With RPBE, we obtain for Ti2HfCN2 (Imm2) an electronic density of states near the Fermi level (within about 0.2 eV) of 0.360 states/eV per atom.

With DFT-PBEsol, we obtain for a (1 0 1)-oriented surface of RuSn2 (I4/mcm) (10.6 Å thick layer) an electronic density of states near the Fermi level (within about 0.2 eV) of 0.576 states/eV per atom.

With DFT (LDA), we obtain for a (1 1 0)-oriented surface of B2 cobalt monoaluminide (Pm-3m) (8.1 Å thick layer) an electronic density of states near the Fermi level (within about 0.2 eV) of 0.758 states/eV per atom.

With optB86b-vdW, we obtain for a (0 0 1)-oriented surface of δ′-dititanium nitride (4.4 Å thick layer) an electronic density of states near the Fermi level (within about 0.2 eV) of 0.578 states/eV per atom.

Calculations on AuCu3Sn4 (C2/m) with DFT (r2SCAN) yield an electronic density of states near the Fermi level (within about 0.2 eV) of 0.304 states/eV per atom.

With DFT (LDA), we obtain for a (0 1 0)-oriented surface of HfPtSi2 (Pmc21) (13.6 Å thick layer) an electronic density of states near the Fermi level (within about 0.2 eV) of 0.594 states/eV per atom.

With DFT-PBE, we obtain for AuInSn (P3m1) an electronic density of states near the Fermi level (within about 0.2 eV) of 0.464 states/eV per atom.

Calculations on a (11-20)-oriented surface of Co2Pd (P-3m1) (3.9 Å thick layer) with DFT (LDA) yield an electronic density of states near the Fermi level (within about 0.2 eV) of 1.298 states/eV per atom, an electron spin polarization in an energy window around E_F of -71.72 % and a maximum site-projected spin moment of 1.963 Bohr magnetons.